DFT results

1. amorphous SiO2 with 4.1 OH per nm², reaction O-H* + MoO2Cl2 → O-MoO2Cl* + HCl at a full inhibitor layer of pivalic acid (bound by tBuCOOH + OH* → C5H9O2* + H2O; 2.8 per nm²), 1.45 nm² cell: HSE06-D3(BJ)//r²SCAN+rVV10 (remark: not checked against measurements; one patch of a glass that a learned potential made; the slab has a lower form) ΔE_TS (vs. separated reactants) 0.02 eV, ΔE‡ (from the adsorbed state) 0.72 eV, energy change of reaction from isolated reactants to adsorbed products -0.19 eV, reaction energy from the separated reactants to the separated products -0.33 eV
2. amorphous HfO₂ with 6.7 OH per 100 Å² of surface, reaction O-[C5H13O2Si]* + Hf(NEtMe)4 → O-Hf(NEtMe)3* + [C5H13O2Si]NEtMe* (Hf(NEtMe)4 = tetrakis(ethylmethylamido)hafnium) at a full inhibitor layer of trimethoxy(propyl)silane (bound by Si(nPr)(OMe)3 + H* → SiC5H13O2* + CH4O; 2.5 per nm²), less one molecule per cell,, 1.19 nm² supercell: r²SCAN+rVV10 (remark: not checked against measurements; an unconfirmed saddle; one patch of a glass that a learned potential made) ΔE_TS (vs. separated reactants) 0.80 eV
3. bare W(110), reaction [S]* + MoCl5 → Cl* + [S]MoCl4* at a full inhibitor layer of benzenethiol (bound by PhSH → C6H5* + S* + ½ H2; 2.0 per nm²), 1.48 nm² cell: r²SCAN+rVV10 (remark: not checked against measurements; from a constrained structure, not a true saddle) ΔE_TS (vs. separated reactants) -1.49 eV, ΔE‡ (from the adsorbed state) 0.68 eV
4. bare TiN(100) slab, reaction [C4H10N]* + MoCl5 → Cl* + [C4H10N]MoCl4 at a full inhibitor layer of butylamine (bound by BuNH2 → C4H10N* + ½ H2; 5.6 per nm²), 1.78 nm² supercell: rev-vdW-DF2//r²SCAN+rVV10 (remark: not checked against measurements; from a constrained structure, not a true saddle; the top may be a constrained point on the way into the layer) ΔE_TS (vs. separated reactants) -0.26 eV
5. amorphous Al₂O₃ with 7.2 OH per 100 Å² of surface, reaction Mo(MeCp)(CO)2(NO) → Mo(MeCp)(CO)(NO)* + CO (Mo(MeCp)(CO)2(NO) = dicarbonyl(methylcyclopentadienyl)(nitrosyl)molybdenum) at a full inhibitor layer of bis(dimethylamino)dimethylsilane (bound by SiMe2(NMe2)2 + H* → SiC4H12N* + C2H7N; 1.8 per nm²), less one molecule per cell,, 1.11 nm² supercell: rev-vdW-DF2//r²SCAN+rVV10 (remark: not checked against measurements; an unconfirmed saddle; one patch of a glass that a learned potential made; the slab has a lower form) ΔE_TS (vs. separated reactants) 0.51 eV, ΔE‡ (from the adsorbed state) 1.39 eV, ΔE_TS = E_TS(with inhibitor) − E_TS(without inhibitor), best site on each surface 0.17 eV
6. amorphous Si3N4 with 4.3 NH2 and 4.3 NH per nm², reaction Mo(CO)6 → Mo(CO)5* + CO at a full inhibitor layer of butanoic acid (bound by nPrCOOH + NH2* → C4H7O2* + NH3; 4.3 per nm²), less one molecule per cell,, 1.16 nm² cell: ωB97M-V//r²SCAN+rVV10 (remark: not checked against measurements; an unconfirmed saddle; its edge-sharing tetrahedra may be unusually reactive; one patch of a glass that a learned potential made; the slab has a lower form) ΔE_TS (vs. separated reactants) 0.97 eV, ΔE‡ (from the adsorbed state) 1.66 eV, ΔE_TS = E_TS(with inhibitor) − E_TS(without inhibitor), best site on each surface 0.40 eV
7. clean (0001) surface of ruthenium, reaction Ru(EtCp)(dmpd) → C14H19Ru* + H* (by C-H scission; Ru(EtCp)(dmpd) = (2,4-dimethylpentadienyl)(ethylcyclopentadienyl)ruthenium) at a full inhibitor layer of butanethiol (bound by BuSH → C4H9S* + ½ H2; 5.7 per nm²), 1.57 nm² supercell: r²SCAN+rVV10 (remark: not checked against measurements; a surface atom is drawn up, over an unknown barrier; from a constrained structure, not a true saddle) ΔE_TS (vs. separated reactants) 4.76 eV, ΔE‡ (from the adsorbed state) 5.30 eV, ΔE_TS = E_TS(with inhibitor) − E_TS(without inhibitor), best site on each surface 6.41 eV